First-principles data

| Crystal | Space group | System | Theory | Calculated minimum direct energy gap [eV] |
|---|---|---|---|---|
| IF3 | Cmc21 | at 2 GPa | LDA | 1.210 |
| half-Heusler YPdSb | F4̄3m | - | r²SCANh | 1.488 |
| PbFe₂S₄ | I4/m | - | PBEsol | 0.444 |
| Pb₂HfO₄ | P4₂/mbc | same cell size and shape as Sn₂HfO₄ | HSE06 | 3.178 |